tetragonal LaMg2Zn4 in I4/mmm by HSEsol+SOC -> theoretical energy band gap 0.00 eV
cubic Al3Pd2Sn in Pn-3m by PBEsol -> theoretical energy band gap 0.00 eV
orthorhombic Ga2GeRb2Si in Amm2 by HSE06 -> theoretical energy band gap 0.52 eV
SrLa2Hg3 in P4/mmm by HSE06 -> theoretical energy band gap 0.00 eV
tetragonal At3Ba4ClH4 in I4mm by optB88-vdW (remark: doubtful: the pseudopotential, basis or grid may have caused an error) -> theoretical energy band gap 3.09 eV
In4Al2NAs5 in Pm, on the lattice of In4Al2NP5 by PBEsol -> theoretical energy band gap 0.00 eV
hexagonal AlMo4N2Si in P-6m2 by HSE06 -> theoretical energy band gap 0.00 eV
trigonal AsGa6P2Sb3 in P3m1, +2.4% strain applied along the [0001] axis by LDA -> theoretical energy band gap 0.00 eV
tetragonal GeTi2 in P4/nmm by HSE12s -> theoretical energy band gap 0.00 eV
orthorhombic InSb2Sn in Cmmm by HISS -> theoretical energy band gap 0.00 eV
triclinic MoV8W in P-1 by HSE12s -> theoretical energy band gap 0.00 eV
orthorhombic CuMo2Rh in Pmmm, with the lattice vectors of Mo2RhPt by PBEsol -> theoretical energy band gap 0.00 eV
cubic Cd3MgTe4 in P-43m by HISS -> theoretical energy band gap 2.31 eV
Y2PtGe in Amm2 by HSE06 -> theoretical energy band gap 0.00 eV
orthorhombic AlCuSTe in I2_12_12_1 by TPSSh -> theoretical energy band gap 1.53 eV
Cd3STe2 in Cmc21, on the lattice of Hg3STe2 by r2SCAN+D3(BJ) -> theoretical energy band gap 1.25 eV
orthorhombic AsCa3ClMgSe2 in Immm by HSE06 -> theoretical energy band gap 2.18 eV
hexagonal tungsten mononitride (WN) in P6_3/mmc by HSE06 -> theoretical energy band gap 0.00 eV
rhombohedral Al4AsPSb2 in R3m, applied [1-100]–[11-20] shear of +3.6% by optB86b-vdW -> theoretical energy band gap 0.30 eV
tetragonal Ag2CaMg2 in I4/mmm by PBEsol -> theoretical energy band gap 0.00 eV
cubic GaHfLiPd in F-43m, with the lattice vectors of LiTiPdGa by HSE06 -> theoretical energy band gap 1.35 eV
trigonal AlPSi in P3m1, uniaxial [0001] strain of -4.5%, laterally clamped by WC -> theoretical energy band gap 0.59 eV
rhombohedral AuF6Fe in R-3, ε_biax = +1.6% in the (10-10) plane by r²SCAN -> theoretical energy band gap 1.17 eV
PbSiO4 in Cmmm, on the lattice of SnSiO4 by HSE06 -> theoretical energy band gap 2.81 eV